Compound  Symmetry  Functional  States at the Fermi level per eV per atom of its element (Ca 3d)  States at the Fermi level per eV per atom of its element (Mn 3d)  States at the Fermi level per eV per atom of its element (Ir 5d)
Ir₂MnCa₂  C2/c  r2SCAN  0.22  0.40  1.02